DFT results

HSE06 predicts that In6AlP5Sb2 (space group R3m, no. 160) has an energy of formation of -0.27 eV/atom.
BLYP predicts that Sr2AlO4 (space group I4/mmm, no. 139) (remark: doubtful: it includes the strain energy of another functional's geometry) has an energy of formation of -2.89 eV/atom.
HSE06 predicts that Lu3In3Te2Se4 (space group P1, no. 1) has an energy of formation of -1.29 eV/atom.
PBEsol+D3 gives Ga6N5P (space group R3) (remark: doubtful: it includes the strain energy of another functional's geometry) an energy of formation of -0.61 eV/atom.
r2SCAN predicts that Ag3PdZn2Si4 (space group C2, no. 5) has an energy of formation of 0.13 eV/atom.
PBEsol predicts that Hf5Zn (space group P4/mmm) has an energy of formation of -0.05 eV/atom.
PBEsol gives BaPdGa (space group P2_13, no. 198) an energy of formation of -0.64 eV/atom.
PET-MAD-S 1.6 (machine-learned potential) gives Cs2Te3 (space group Immm, no. 71) an energy of formation of -0.92 eV/atom.
MACE-MPA-0 (machine-learned potential) predicts that TaFe2Pt (space group I-4m2, no. 119) has an energy of formation of -0.31 eV/atom.
r²SCAN+SOC gives ZrTaW4 (space group P6_3mc, no. 186) (remark: doubtful: it includes the strain energy of another functional's geometry) an energy of formation of -0.01 eV/atom.
TM predicts that SrMgCu2Zn2 (space group P-3m1, no. 164) (remark: doubtful: it includes the strain energy of another functional's geometry) has an energy of formation of -0.08 eV/atom.
PBEsol predicts that Ta5Mo4Co (space group P4/mmm, no. 123) has an energy of formation of -0.17 eV/atom.
LDA predicts that ordered In0.75Ga0.25Se0.5S0.5 (space group Cm, no. 8) (remark: doubtful: it includes the strain energy of another functional's geometry) has an energy of formation of -0.51 eV/atom.
r²SCAN+D3(BJ) gives a sheet of TaMoS3Se (space group Cm) (1 layer) an energy of formation of -0.98 eV/atom.
r2SCAN gives Ta8NiPt3 (space group P422, no. 89) an energy of formation of -0.42 eV/atom.
r2SCAN gives Mg2HfZn3 (space group P4/mmm, no. 123) an energy of formation of -0.14 eV/atom.
LDA gives Ti10TaNbSb4 (space group I-42m) (remark: doubtful: it includes the strain energy of another functional's geometry) an energy of formation of -0.38 eV/atom.
HSE06 gives ordered MgSe0.5Te0.5 (space group R3m, no. 160) an energy of formation of -1.20 eV/atom.
N12 gives NbIr2 (space group I4_1/amd, no. 141) (remark: doubtful: it includes the strain energy of another functional's geometry) an energy of formation of -0.58 eV/atom.
PET-OMat-S (machine-learned potential) predicts that Fe4NiAl3 (space group Cmmm) has an energy of formation of -0.20 eV/atom.
HSE06 predicts that TiCu2F8 (space group P-3m1, no. 164) (remark: doubtful: it includes the strain energy of another functional's geometry) has an energy of formation of -2.51 eV/atom.
HSE06 gives MgZrNi2Bi2 (space group I-42d) an energy of formation of -0.51 eV/atom.
PBEsol predicts that La2IrPd (space group P2_1/m, no. 11) has an energy of formation of -0.73 eV/atom.
PBEsol gives Y4Hf2ZrO12 (space group P1) an energy of formation of -3.71 eV/atom.
r2SCAN gives KNaPdAs2 (space group Cmcm, no. 63) an energy of formation of -0.62 eV/atom.
r2SCAN gives Zr4Pt2NiPd (space group Pm, no. 6) an energy of formation of -0.89 eV/atom.
OFR2 predicts that Y2Pt6Si (space group C2/m, no. 12) (remark: doubtful: it includes the strain energy of another functional's geometry) has an energy of formation of -1.09 eV/atom.
SevenNet-0 (machine-learned potential) predicts that SrCa4Bi2O2 (space group Pmm2, no. 25) has an energy of formation of -1.79 eV/atom.
PBEsol predicts that PdNiTe (space group Pnma) has an energy of formation of -0.28 eV/atom.
rev-vdW-DF2 predicts that AlGaPbBr6 (space group R3, no. 146) has an energy of formation of -1.12 eV/atom.
r2SCAN predicts that Sc4Ir3 (space group R-3m) has an energy of formation of -1.01 eV/atom.
PBEsol gives YPd6Zn5 (space group Cmmm, no. 65) an energy of formation of -0.61 eV/atom.